## hexagonal perovskite Ba5Ta4O15, Mo substitutional on Ta, Wyckoff position 2c at (0, 0, 0.31)
r2SCAN with HSE06 band edges results
emission width at 300 K (hole capture at charge 0): 0.68 eV

## α-beryllium oxide, Ga substitutional on Be
r2SCAN with HSE06 band edges results
emission width at 300 K (hole capture at charge -1): 0.95 eV

## CsHoZnTe3 in Cmcm, Mg substitutional on Ho
r2SCAN+rVV10 with HSE06 band edges results
remark: further charges may be stable
emission width at 300 K (electron capture at charge 0): 0.48 eV

## Sr4Bi2O9 in P2_1/c, Cr substitutional on Bi, 4e site (0.33, 0.51, 0.84)
r2SCAN with HSE06 band edges results
remark: further charges may be stable
emission width at 300 K (hole capture at charge 0): 0.51 eV